DFT results

When monoclinic Gd3RbNa2S6 (space group C2/m, No. 12) is calculated with HSE06, the calculated bandgap energy is 3.19 eV.

When rhombohedral Cs3WO3F3 (space group R3, No. 146) is calculated with r2SCAN, the mass density is 5.279 g/cm^3, the mean nearest-neighbour (NN) spacing is 2.242 Å, the a is 6.748 Å, the c is 16.45 Å and the mean distance between the cesium site and the 6 closest atoms is 3.063 Å.